First-principles data

compound; space group; method; remark; result
Pt6ZnGa8; R-3; r²SCAN; -; incompressibility 157 GPa
monoclinic Ag3AsF6I2; C2/m; r2SCAN+rVV10; -; "average net Bader charge per Ag atom 0.49 e; average net Bader charge per As atom 3.25 e; average net Bader charge per I atom -0.22 e; average net Bader charge per F atom -0.71 e"
double half-Heusler InNi2Ti2Sb; -; r²SCAN; -; theoretical energy gap 0.53 eV
tetragonal intermetallic Fe6RhIr; P4/mmm; r²SCAN; -; "volume-specific absorption cross-section σ_abs/V of a small sphere in H₂O (400–700 nm) 14 μm²/μm³; volume-specific absorption cross-section σ_abs/V of a small sphere in H₂O (700–1350 nm) 4.5 μm²/μm³"
Na2SrNpF8; I-4m2; r²SCAN; -; formation energy per atom -3.77 eV atom⁻¹
trigonal PdK2As2Se6; P-3; HSE; -; "theoretical smallest direct band-gap energy E_g,dir 1.20 eV; theoretical E_g^SOC 0.82 eV"
Sr2Pd3Cu; R-3m; r²SCAN; -; volume 19.8 Å3/atom
Li3MnO2F2; Cmmm; r²SCAN; -; "mean-field estimate of the ordering temperature 258 K; Curie–Weiss θ -270 K; total magnon bandwidth W_mag 33 meV; largest spin-wave velocity 14 km/s"
monoclinic Zn3TeSe2; Cc; GW (G₀W₀@r2SCAN); -; theoretical energy gap 2.55 eV
trigonal Rb3AcU2O9 (rubidium actinium uranium oxide); P-3m1; r2SCAN+SOC; -; "SOC-induced valence-band spin splitting 0.00 meV; valence-band spin-splitting coefficient α 0.00 eV Å; SOC-induced conduction-band spin splitting 0.00 meV; spin-splitting parameter α of the conduction band 0.00 eV Å"
CrGa2Al8; C2/m; r²SCAN; -; "Ga quadrupolar coupling magnitude 6.10 MHz; frequency of the uppermost Ga NQR line 3.06 MHz"
C6H8BaO10S2; P-1; r2SCAN+rVV10; -; "modulus of elasticity in shear 13.3 GPa; elastic modulus (E) 35.6 GPa; negative ratio of transverse to axial strain 0.34; ρ 2.57 g cm⁻³; modulus of hydrostatic compression 35.1 GPa; universal anisotropy index (5G_V/G_R + K_V/K_R − 6) 1.7"
orthorhombic Cs2RbF3 (cesium rubidium fluoride); Immm; r²SCAN; -; "E_hull 7 meV per atom; cohesive energy of the solid 3.65 eV atom⁻¹; ρ 4.42 g cm⁻³"
trigonal HoYCu2O4 (holmium yttrium copper oxide); P-3m1; HSE; 4f levels left out; theoretical smallest direct band-gap energy E_g,dir 4.06 eV
monoclinic K2NaTlO3 (potassium sodium thallium oxide); P2_1/c; r²SCAN; -; energy offset between the first and second valence bands 0.00 eV
Rb2ZnBr4; Pnma; r2SCAN+rVV10; -; "∂E_g/∂p 34.9 meV/GPa; theoretical hydrostatic deformation potential of the gap (dE_g/dlnV) -0.50 eV; theoretical direct-gap volume deformation potential a_V -0.50 eV; modulus of hydrostatic compression 14.4 GPa"